Computed values

ωB97M-V//r2SCAN+rVV10 gives the ligand transfer F* + SiHCl(CH3)2 → H* + SiFCl(CH3)2, which hands H to a top Zr atom (originally bonded to 6 F) on β-ZrF4 (100) facet (surface unit cell of 1.54 nm²) (remark: not checked against measurements) a ΔE_ads before reaction (negative if bound) of -0.67 eV, a reaction energy from the separated reactants to the separated products of 0.95 eV, a reaction energy to the adsorbed products, referenced to the separated reactants, excluding desorption of -0.21 eV and a reaction energy of the product desorption step of 1.16 eV.

RPBE//r2SCAN+rVV10 predicts that the reaction BCl3 → BCl2* + Cl* (dissociative adsorption) on TiN(100) clean surface (surface cell area 1.16 nm²) (remark: not checked against measurements; its electronic state is in doubt) has an adsorption energy of the reactant before it reacts (negative values mean binding) of -0.89 eV.